First-principles data

Calculations on a neutral vacant Ir site in Ti2IrGe2 (P4/mnc, tetragonal) (40-atom supercell) with HSE06 yield a density of states within about 0.4 eV of the Fermi level of 0.508 states/eV per atom.

Calculations on IrPdGe2 (Pmn21, orthorhombic) with LDA (remark: doubtful: it includes the strain energy of another functional's geometry) yield a formation energy of -0.46 eV per atom.